crystal  case  functional  remark  binding energy (positive if bound) relative to interstitial F 4.7 Å into the amorphous HfO2 (Fermi level at the VBM of amorphous HfO2) [eV]  binding energy (positive if bound) relative to interstitial F 4.7 Å into the amorphous HfO2 (Fermi level at mid-gap of amorphous HfO2) [eV]
an O vacancy with added F near the interface of amorphous HfO2 on amorphous SiO2  1.2 Å into the amorphous HfO2 from interface 1  HSE06 hybrid DFT  one site in one model; a nearby site is lower; a lower state of another sort isn't counted; a lower structure may be missing; includes a wider rearrangement of the stack; not checked against measurements  -0.83  1.99